Simulation summary

Fe$_3$Rh$_3$Si$_2$ (space group Pmmm) by r2SCAN meta-GGA → volume 12.6 Å³ per atom
Zr2Sb2H (space group P-4m2) by r²SCAN+rVV10 → volume 19.1 Å³ per atom
GeAs$_2$Se$_4$ (space group R$\bar{3}$m) by vdW-DF-cx → net moment 0.00 μB per atom
V$_3$Si$_2$O$_8$ (space group P2$_1$/c) by HSE06 hybrid DFT → calculated band gap 1.71 eV
TaNiSi (space group Pnma) by r2SCAN meta-GGA → bulk modulus 238 GPa
Ba3In2O6 (space group I4/mmm), (001) surface by band alignment in G0W0 (on r²SCAN's bands) → ionisation energy by G0W0 5.49 eV, electron affinity by G0W0 at the most stable face 3.01 eV
InGaS3 (space group Cmc21), neutral S vacancy, S-rich by r²SCAN+rVV10 → defect formation energy 2.41 eV
Sc3Se2S2 (space group Cmmm) by r2SCAN meta-GGA → volume 21.1 Å³ per atom
Li2Cr3TiO8 (space group C2/m) by HSE06 hybrid DFT → calculated band gap 1.64 eV
La$_4$Ni$_3$O$_8$ (space group I4/mmm) by r²SCAN+U → energy of a vacancy of O in a face 3.98 eV
Ca2ZnSi2O7 (space group P-421m) by r2SCAN meta-GGA → shear modulus 40 GPa, Young's modulus 105 GPa
uzonite (As$_4$S$_5$), substitutional Sb on the As site by the study of a defect (r²SCAN+rVV10, against HSE06's band edges) → defect's formation energy in mid-gap, under the growth that favours it 0.23 eV
BaAu$_2$O$_4$ (space group I4$_1$/a) by r²SCAN+U → density 9.19 g/cm³, energy above competing phases -227 meV/atom
La$_4$Co$_3$O$_9$ (space group Pnma) by HSE06 hybrid DFT → calculated band gap 3.11 eV
Zr4CuAl (space group P4/mmm), (103) surface by r2SCAN meta-GGA → surface energy 1.70 J/m²
CaRh$_2$P$_2$(103) surface (space group I4/mmm) by r2SCAN meta-GGA → work function 3.66 eV
Cr$_2$C (space group Pnnm), without spin polarization by r2SCAN meta-GGA → shear modulus 156 GPa, Young's modulus 399 GPa
CaGaN (space group P4/nmm) by HSE06 hybrid DFT → calculated band gap 0.00 eV
BaHgO$_2$ (space group R$\bar{3}$m), neutral O vacancy by r2SCAN meta-GGA → change of the net moment by a vacancy 0.00 μB
LiLa$_3$Te$_4$ (space group I4/mmm) by r²SCAN+rVV10 → volume 32.9 Å³ per atom
B2 FeCo(110) surface (space group Pm$\bar{3}$m) by PET-MAD, on structures that it relaxed and DFT didn't (remark: on (110), next to Co and Fe) → barrier to splitting adsorbed N2 by a learned potential, which relaxed the structures 0.60 eV, energy of N2's fragments side by side by a learned potential, which relaxed the structures -2.37 eV
La7Y24GaO48 (space group R-3) by HSE06 hybrid DFT → volume 15.4 Å³ per atom
CuHgInTe$_3$ (space group Cm), substitutional Sb on the Te site by the study of a defect (r²SCAN+rVV10, against HSE06's band edges) → defect's formation energy in mid-gap, under the growth that favours it 0.42 eV
2H-CuScO2 (space group P63/mmc), (10-10) surface by r2SCAN meta-GGA → ionization potential 4.91 eV